Relaxed structures from a DFT study of one Cd atom on free-standing monolayer 1H-WSe2 with O in place of one Se of the upper face

They can include metastable forms and reference structures, such as a clean host or a free molecule. Learned potentials proposed many of the starting structures, and made any amorphous part.

A slab (CdOSe53W27), relaxed in r2SCAN+rVV10:
82
Lattice="14.8463 8.5715 0 -14.8463 8.5715 0 0 0 17" pbc="T T F"
Se -0.001 0.023 5.749
Se -4.957 2.884 5.995
Se -1.661 2.872 5.956
Se 1.659 2.872 5.956
Se 4.955 2.884 5.995
Se -9.897 5.736 5.988
Se -6.6 5.74 6.011
Se -3.302 5.733 6.005
Se -0.001 5.739 5.99
Se 3.3 5.733 6.006
Se 6.598 5.74 6.011
Se 9.894 5.736 5.988
Se -11.55 8.608 5.955
Se -8.252 8.598 6.005
Se -4.95 8.594 6.017
Se -1.653 8.592 6.011
Se 1.65 8.592 6.011
Se 4.948 8.594 6.017
Se 8.249 8.598 6.005
Se 11.547 8.608 5.955
Se -0.001 11.443 5.995
Se -6.597 11.451 6.011
Se -3.296 11.451 6.005
Se 3.294 11.451 6.005
Se 6.595 11.451 6.011
Se -1.638 14.303 5.955
Se 1.636 14.303 5.955
W -1.553 0.919 7.552
W 1.551 0.919 7.552
W -0.001 3.806 7.627
W -11.571 6.702 7.626
W 11.568 6.702 7.626
W -0.001 15.374 7.551
W -6.599 3.832 7.673
W -3.293 3.809 7.652
W 3.291 3.809 7.652
W 6.597 3.832 7.673
W -8.262 6.693 7.668
W -4.947 6.684 7.678
W -1.647 6.677 7.669
W 1.645 6.677 7.669
W 4.945 6.684 7.678
W 8.259 6.693 7.668
W -6.605 9.547 7.678
W -0.001 9.547 7.673
W 6.603 9.547 7.678
W -9.922 9.552 7.652
W -3.297 9.551 7.678
W 3.295 9.551 7.678
W 9.92 9.552 7.652
W -4.941 12.413 7.668
W -1.635 12.422 7.652
W 1.632 12.422 7.652
W 4.939 12.413 7.668
O -0.001 0.023 8.591
Se -1.609 2.787 9.283
Se 1.607 2.787 9.283
Se -4.935 2.871 9.329
Se 4.933 2.871 9.329
Se -6.608 5.739 9.338
Se -3.29 5.708 9.332
Se -0.001 5.696 9.32
Se 3.287 5.708 9.332
Se 6.606 5.739 9.338
Se -9.934 5.757 9.319
Se 9.932 5.757 9.319
Se -11.65 8.604 9.282
Se -8.279 8.599 9.332
Se -4.95 8.594 9.343
Se -1.648 8.586 9.338
Se 1.646 8.586 9.338
Se 4.948 8.594 9.343
Se 8.277 8.599 9.332
Se 11.648 8.604 9.282
Se -6.594 11.458 9.338
Se -3.281 11.475 9.331
Se -0.001 11.469 9.328
Se 3.279 11.475 9.331
Se 6.591 11.458 9.338
Se -1.591 14.391 9.281
Se 1.589 14.391 9.281
Cd -0.001 0.048 11.251

A slab (CdOSe53W27), relaxed in r2SCAN+rVV10:
82
Lattice="14.8463 8.5715 0 -14.8463 8.5715 0 0 0 17" pbc="T T F"
Cd 11.567 6.677 5.31
Se 0.02 0.012 8.092
Se -4.939 2.873 8.343
Se -1.642 2.859 8.303
Se 1.679 2.859 8.304
Se 4.973 2.872 8.343
Se -9.877 5.724 8.335
Se 0.017 5.73 8.334
Se 9.906 5.72 8.328
Se -11.532 8.597 8.304
Se 8.266 8.587 8.349
Se 11.567 8.604 8.299
Se -3.277 11.438 8.349
Se 0.017 11.431 8.343
Se -1.612 14.289 8.299
Se 1.654 14.293 8.303
Se -6.581 5.728 8.359
Se -3.283 5.721 8.353
Se 3.318 5.721 8.352
Se 6.615 5.728 8.357
Se -8.234 8.586 8.352
Se -4.931 8.581 8.364
Se -1.634 8.58 8.359
Se 1.669 8.581 8.359
Se 4.965 8.583 8.364
Se -6.579 11.438 8.357
Se 3.312 11.441 8.353
Se 6.613 11.439 8.358
W -1.529 0.905 9.901
W 1.567 0.905 9.902
W 0.018 15.368 9.901
W -6.58 3.82 10.021
W -3.273 3.797 10.001
W 0.018 3.797 9.97
W 3.309 3.799 10.002
W 6.615 3.821 10.019
W -11.55 6.69 9.97
W -8.242 6.681 10.015
W -4.929 6.672 10.025
W -1.629 6.666 10.015
W 1.663 6.666 10.015
W 4.963 6.673 10.025
W 8.276 6.682 10.013
W 11.585 6.69 9.957
W -9.903 9.539 10.001
W -6.587 9.535 10.025
W -3.279 9.539 10.025
W 0.017 9.536 10.021
W 3.313 9.54 10.025
W 6.621 9.535 10.025
W 9.936 9.539 10.001
W -4.922 12.399 10.013
W -1.619 12.409 10.001
W 1.651 12.411 10.001
W 4.957 12.401 10.015
O 0.018 0.011 10.934
Se -1.59 2.776 11.624
Se 1.625 2.778 11.625
Se -11.629 8.592 11.625
Se 11.664 8.588 11.619
Se -1.578 14.38 11.619
Se 1.608 14.38 11.624
Se -4.916 2.858 11.676
Se 4.951 2.86 11.675
Se -9.916 5.746 11.666
Se -6.589 5.727 11.685
Se -3.27 5.697 11.679
Se 0.017 5.684 11.666
Se 3.305 5.699 11.679
Se 6.625 5.728 11.684
Se 9.954 5.748 11.659
Se -8.259 8.587 11.679
Se -4.931 8.582 11.69
Se -1.63 8.574 11.685
Se 1.664 8.575 11.685
Se 4.966 8.583 11.69
Se 8.294 8.586 11.678
Se -6.575 11.447 11.684
Se 6.61 11.446 11.685
Se -3.265 11.463 11.678
Se 0.016 11.459 11.676
Se 3.298 11.464 11.679

A slab (CdOSe53W27), relaxed in r2SCAN+rVV10:
82
Lattice="14.8463 8.5715 0 -14.8463 8.5715 0 0 0 17" pbc="T T F"
Cd -0.001 14.889 5.273
Se -0.001 0.01 8.123
Se -1.662 2.851 8.34
Se 1.66 2.851 8.34
Se -11.549 8.591 8.338
Se 11.547 8.59 8.339
Se -1.644 14.283 8.337
Se 1.642 14.283 8.337
Se -4.957 2.865 8.38
Se 4.955 2.865 8.38
Se -9.894 5.717 8.371
Se -6.599 5.72 8.395
Se -3.302 5.714 8.389
Se -0.001 5.722 8.371
Se 3.3 5.714 8.389
Se 6.597 5.72 8.396
Se 9.892 5.717 8.371
Se -8.251 8.579 8.39
Se -4.95 8.575 8.401
Se -1.653 8.573 8.394
Se 1.651 8.573 8.395
Se 4.948 8.575 8.401
Se 8.249 8.578 8.39
Se -6.597 11.431 8.396
Se -3.297 11.433 8.388
Se -0.001 11.424 8.376
Se 3.295 11.432 8.388
Se 6.596 11.431 8.396
W -1.549 0.897 9.937
W 1.547 0.896 9.937
W -0.001 15.358 9.927
W -3.292 3.791 10.038
W -0.001 3.789 10.006
W 3.29 3.791 10.038
W -11.567 6.684 10.007
W 11.565 6.684 10.008
W -9.922 9.532 10.038
W 9.919 9.532 10.039
W -1.635 12.403 10.036
W 1.633 12.402 10.036
W -6.598 3.813 10.058
W 6.596 3.813 10.058
W -8.26 6.673 10.052
W -4.947 6.665 10.062
W -1.647 6.659 10.051
W 1.645 6.659 10.052
W 4.944 6.665 10.063
W 8.258 6.673 10.053
W -6.605 9.528 10.062
W -3.297 9.532 10.061
W -0.001 9.529 10.056
W 3.295 9.533 10.062
W 6.603 9.528 10.062
W -4.941 12.394 10.052
W 4.939 12.394 10.051
O -0.001 -0.001 10.966
Se -1.608 2.769 11.66
Se 1.606 2.769 11.66
Se -4.934 2.852 11.713
Se 4.931 2.851 11.713
Se -9.934 5.739 11.703
Se -6.607 5.72 11.722
Se -3.288 5.691 11.716
Se -0.001 5.677 11.702
Se 3.286 5.691 11.717
Se 6.605 5.719 11.723
Se 9.932 5.739 11.703
Se -11.649 8.584 11.661
Se -8.278 8.579 11.716
Se -4.949 8.575 11.726
Se -1.647 8.568 11.721
Se 1.645 8.568 11.721
Se 4.947 8.576 11.727
Se 8.276 8.579 11.717
Se 11.647 8.584 11.661
Se -6.593 11.439 11.722
Se 6.591 11.439 11.722
Se -3.281 11.456 11.715
Se -0.001 11.452 11.711
Se 3.279 11.457 11.715
Se -1.59 14.373 11.657
Se 1.588 14.373 11.656

A slab (CdOSe53W27), relaxed in r2SCAN+rVV10:
82
Lattice="14.8463 8.5715 0 -14.8463 8.5715 0 0 0 17" pbc="T T F"
Cd 0.004 3.801 5.32
Se -0.001 17.117 8.082
Se -1.668 2.821 8.289
Se 1.666 2.82 8.289
Se -6.601 5.694 8.348
Se -3.304 5.688 8.339
Se -0.001 5.701 8.319
Se 3.302 5.688 8.339
Se 6.598 5.693 8.348
Se -1.654 8.547 8.348
Se 1.651 8.547 8.348
Se -11.551 8.561 8.293
Se -8.253 8.551 8.343
Se 8.25 8.551 8.343
Se 11.549 8.561 8.293
Se -9.891 11.409 8.333
Se -6.598 11.404 8.349
Se -3.296 11.406 8.342
Se -0.001 11.397 8.333
Se 3.294 11.406 8.342
Se 6.595 11.404 8.349
Se 9.889 11.409 8.333
Se -4.954 14.26 8.324
Se -1.637 14.256 8.293
Se 1.635 14.256 8.293
Se 4.951 14.26 8.324
Se -4.951 8.548 8.354
Se 4.949 8.548 8.354
W -0.001 3.762 9.947
W -13.3 9.44 9.891
W 13.298 9.44 9.891
W -0.001 15.33 9.892
W -3.293 3.766 9.991
W 3.291 3.766 9.991
W -8.262 6.646 10.005
W -4.948 6.638 10.015
W -1.649 6.631 10.004
W 1.647 6.631 10.004
W 4.946 6.638 10.015
W 8.259 6.646 10.005
W -9.923 9.504 9.991
W -6.606 9.501 10.015
W -3.298 9.505 10.015
W -0.001 9.5 10.01
W 3.296 9.505 10.015
W 6.604 9.501 10.015
W 9.921 9.504 9.991
W -8.25 12.357 10.011
W -4.942 12.366 10.005
W -1.636 12.375 9.992
W 1.633 12.375 9.992
W 4.939 12.366 10.005
W 8.248 12.357 10.01
W -3.28 15.226 9.96
W 3.277 15.226 9.96
O -0.001 17.119 10.923
Se -1.605 2.745 11.609
Se 1.603 2.745 11.609
Se -11.65 8.557 11.614
Se 11.647 8.557 11.614
Se -1.593 14.343 11.614
Se 1.591 14.343 11.614
Se -0.001 5.645 11.65
Se -6.608 5.692 11.675
Se -3.289 5.664 11.669
Se 3.287 5.664 11.669
Se 6.606 5.693 11.675
Se -4.951 8.548 11.68
Se -1.648 8.539 11.674
Se 1.646 8.539 11.674
Se 4.948 8.548 11.68
Se -8.28 8.552 11.669
Se 8.277 8.552 11.669
Se -9.916 11.396 11.666
Se -6.594 11.411 11.675
Se -3.283 11.428 11.67
Se -0.001 11.422 11.666
Se 3.28 11.428 11.67
Se 6.592 11.411 11.675
Se 9.913 11.397 11.665
Se -4.914 14.283 11.656
Se 4.912 14.283 11.656

A slab (CdOSe53W27), relaxed in r2SCAN+rVV10:
82
Lattice="14.8463 8.5715 0 -14.8463 8.5715 0 0 0 17" pbc="T T F"
Cd -11.574 6.682 5.314
Se -0.02 0.011 8.088
Se -4.974 2.871 8.339
Se -1.679 2.858 8.3
Se 1.642 2.858 8.299
Se 4.938 2.871 8.339
Se -9.907 5.719 8.325
Se -3.318 5.72 8.349
Se -0.018 5.728 8.331
Se 3.282 5.719 8.349
Se 9.876 5.722 8.331
Se -11.568 8.603 8.296
Se -8.267 8.586 8.346
Se 8.233 8.584 8.349
Se 11.531 8.596 8.3
Se -3.312 11.44 8.349
Se -0.018 11.43 8.339
Se 3.277 11.437 8.346
Se -1.655 14.291 8.299
Se 1.611 14.287 8.296
Se -6.616 5.727 8.354
Se 6.581 5.726 8.355
Se -4.966 8.582 8.36
Se -1.67 8.58 8.355
Se 1.634 8.579 8.355
Se 4.931 8.58 8.36
Se -6.613 11.438 8.355
Se 6.578 11.436 8.353
W -1.567 0.904 9.898
W 1.528 0.904 9.897
W -0.019 15.366 9.897
W -6.616 3.819 10.016
W -3.309 3.798 9.998
W -0.019 3.796 9.966
W 3.273 3.796 9.998
W 6.58 3.819 10.017
W -11.586 6.688 9.954
W -8.277 6.681 10.01
W -4.964 6.672 10.021
W -1.664 6.665 10.012
W 1.628 6.664 10.012
W 4.928 6.671 10.022
W 8.242 6.679 10.012
W 11.549 6.689 9.966
W -9.937 9.537 9.997
W -6.621 9.534 10.021
W -3.314 9.539 10.022
W -0.018 9.535 10.017
W 3.278 9.538 10.021
W 6.586 9.533 10.021
W 9.902 9.538 9.998
W -4.958 12.4 10.012
W -1.652 12.41 9.998
W 1.618 12.407 9.997
W 4.921 12.398 10.01
O -0.019 0.01 10.93
Se -1.626 2.776 11.621
Se 1.589 2.775 11.621
Se -11.664 8.586 11.616
Se 11.628 8.591 11.621
Se -1.609 14.379 11.621
Se 1.578 14.379 11.616
Se -4.952 2.858 11.672
Se 4.915 2.857 11.672
Se -9.955 5.747 11.656
Se -6.626 5.726 11.68
Se -3.306 5.697 11.676
Se -0.018 5.683 11.662
Se 3.27 5.696 11.676
Se 6.589 5.725 11.682
Se 9.915 5.745 11.662
Se -8.295 8.585 11.675
Se -4.967 8.582 11.686
Se -1.665 8.573 11.682
Se 1.629 8.573 11.681
Se 4.931 8.581 11.686
Se 8.259 8.585 11.676
Se -6.611 11.445 11.681
Se 6.574 11.445 11.68
Se -3.299 11.463 11.676
Se -0.017 11.457 11.672
Se 3.264 11.462 11.675
